First-principles data

At the transition-state theory on optB88-vdW//r²SCAN+rVV10 level, tricarbonyl(1,3-cyclohexadiene)ruthenium adsorbed on a full inhibitor layer of bis(dimethylamino)dimethylsilane (bound by SiMe2(NMe2)2 → SiC4H12N* + C2H6N*; 1.1 per nm²) on TiN(100) (clean surface) (surface cell area 1.78 nm², p = 10 Pa) (remark: not checked against measurements; with estimated vibrations) shows a log10 of the equilibrium fractional coverage by the intact molecule, ignoring reactions (250 °C) of -7.6.
At the ωB97M-V/SMD//B3LYP-D4 level, TS1 for V–O bond cleavage in VO(OH)₂-OVO(OH)₂ (V₂O₅ cluster model) by aqueous HF₂⁻ (3 further explicit waters, etchant at 1 mol/L, a path on which the metal first binds the new group; at this point: V-F forms and H transfer) shows a V-O Wiberg bond order (bond to the leaving group) of 0.86, an intrinsic atomic orbital charge on the central V of 1.49 e, an intrinsic atomic orbital charge on the leaving O of -0.79 e and a V-F Wiberg bond order (forming bond) of 0.19.
According to HSE, tetragonal (P42/nmc) ZrO₂ co-doped with 3.12 at.% Mg and 3.12 at.% W (cation basis) (relaxed lattice parameters and positions (zero stress), one Zr₃₀MgWO₆₄ SQS, no configurational averaging) (remark: not checked against measurements; the tetragonal cell is distorted, and is tetragonal only on average) has a calculated band gap (counting any defect levels) of 4.72 eV.
According to rev-vdW-DF2, one magnesium atom incorporated on the silicon sublattice in the outermost plane of the silicon-terminated (101̄2) face of TaSi₂ has a height of Mg above the clean surface's top atoms of 0.57 Å, a displacement of Mg from the lattice site of 0.62 Å, a distance from Mg to the nearest Si of 2.84 Å, a distance from Mg to the nearest Ta of 2.91 Å, a Bader charge of Mg of 1.07 e and a largest displacement of a host atom of 0.09 Å.
According to r²SCAN+rVV10//rev-vdW-DF2, ZrCl4 (P2/c) (remark: not checked against measurements; has imaginary modes) has a formation energy of -2.16 eV per atom. Measurements on it find a formation enthalpy of -980.5 kJ/mol, or -2.032 eV/atom (single crystal, 298 K).
At the r²SCAN level, Hf on Ta's site in amorphous TaN (mean over sites) (remark: a learned potential made the glass) shows a Bader charge of Hf of 1.92 e, a Bader volume of Hf of 11.6 Å³, a magnetic moment of Hf of 0.0 μB and a distance from Hf to its nearest atom of 2.09 Å.
According to r²SCAN, Cl at the Mo(110)/TaN(0001) coincidence interface with Ta-terminated WC-type TaN (solute occupying the most compressed Mo site, one per 1.05 nm², surface cells matched 15:14, rotated by 0.4°, TaN strained 1.4% and -0.7%) (remark: not checked against measurements; an idealized interface, with no sites tried inside the TaN) has a segregation energy from a substitutional site in bulk Mo (negative if bound) of 0.16 eV.
At the r²SCAN level, silicon-site boron adjacent to a hydrogen interstitial defect in β-silicon nitride (P6₃/m) (charge 0, C1 symmetry, local vibrational mode: the 4th highest of 4, in a phonon gap) (remark: may lie within the host's longitudinal optical band) shows a share of the mode's kinetic energy (on an N 1.01 Å from the defect's H) of 0.29, a share of the mode's kinetic energy (on a nearby Si, the higher in share of 2 such) of 0.18, a share of the mode's kinetic energy (on a nearby Si, the lower in share of 2 such) of 0.13 and a share of the mode's kinetic energy (on the defect's H) of 0.10.
According to rev-vdW-DF2//r²SCAN+rVV10, a full inhibitor layer of 2,2,6,6-tetramethyl-3,5-heptanedione (enol) (bound by Hthd → C11H19O2* + ½ H2) on bare Mo(110) (1.54 nm² cell, 1.3 molecules per nm²) (remark: r2SCAN+rVV10 missed its lab check on layers' densities and losses) has a mean reaction energy per molecule of -3.43 eV and a reaction energy of putting back the most weakly held molecule of -3.42 eV.
At the rev-vdW-DF2 level, the reaction Ru(PhEt)(chd)* + O* → Ru(PhEt)* + cyclo[CH(O)CH2CH2CHCHCH]* on Ru(10-15) (PhEt: ethylbenzene, chd: 1,3-cyclohexadiene) (remark: this method puts whole depositions too far uphill; a bond is so stretched that an adsorbate may be little more than its pieces) shows a reaction energy (each species adsorbed separately) of 0.50 eV.
According to r²SCAN+rVV10//rev-vdW-DF2, Ni(CO) adsorbed on δ-Ni₂Si(100) (b < a < c setting) with Ni termination (remark: the same calculation in rev-vdW-DF2 missed its lab check) has a formation energy (against Ni(s), CH4(g), H2O(g) and H2(g)) of 1.20 eV.
According to r²SCAN, O in an interstitial site at the commensurate MoSi₂(110)/TiN(111) interface, MoSi₂ in its tetragonal form and TiN with Ti termination (solute coverage 1 atom per 0.71 nm², 4:9 coincidence cell, 0.1° rotation, TiN strained 0.9% and 0.6%) (remark: not checked against measurements; an idealized interface, with no sites tried inside the TiN) has a segregation energy from an interstitial site in bulk MoSi2 (negative if bound) (most stable site) of -3.95 eV.
At the LAK level, O on N's site in a stack of monoclinic HfO2(010) between TiN(001) electrodes with 3.7 more O per nm² (outermost electrode layer at interface 1, site coordinated by 5 Ti, 9.4×10¹³ cm⁻²) (remark: one site in one model) shows a Bader charge of the O atom of -1.40 e.
At the PBEsol + Boltzmann transport with a constant mean free path level, Ni3S2 (R32) (r2SCAN structure) (remark: the same calculation in r2SCAN missed its lab check) shows an ordinary weak-field Hall coefficient at 295 K (negative if electron-like) (field along a) of -0.593 ×10⁻¹⁰ m³/C, an ordinary weak-field Hall coefficient at 295 K (negative if electron-like) (field along c) of -1.89 ×10⁻¹⁰ m³/C and an ordinary weak-field Hall coefficient at 295 K (negative if electron-like) (averaged over directions) of -1.03 ×10⁻¹⁰ m³/C.
At the DFT-LDA level, perovskite KNbO3 ((001) film at -1% biaxial strain, space group P4mm, pseudocubic axes a ≤ b, single domain at 0 K and fixed strain) (remark: the same calculation in r2SCAN+rVV10 missed its lab check; functionals give different space groups; the cell is polar, so this may be a frozen ferroelectric's response) shows a lowest principal static permittivity of 26.1, a middle principal static permittivity of 1340 and a highest principal static permittivity of 1340.
At the B2GP-PLYP-D3(BJ)//ωB97X-D3(BJ) level, the gas-phase ion-pair formation e⁻ + AlH2(SiMe3) → AlH(SiMe3)⁺ + H⁻ + e⁻ (remark: not checked against measurements) shows a thermochemical threshold energy at 0 K of 8.85 eV.